DFT results

| compound | space group | functional | result |
|---|---|---|---|
| Ba2CaTe3 | P-3m1, trigonal | PET-OMat-S (machine-learned potential) | lowest optical phonon at the zone centre (negative if imaginary) 53.59 cm⁻¹; mean lattice thermal conductivity at 300 K 2.616 W/(m K); lattice thermal conductivity across the c axis at 300 K 2.522 W/(m K); lattice thermal conductivity along the c axis at 300 K 2.804 W/(m K); mean lattice thermal conductivity at 300 K with a single isotope of each element 2.655 W/(m K) |
| YZrInGa | F-43m, cubic | r2SCAN+D3(BJ) | volume 22 Å³ per atom |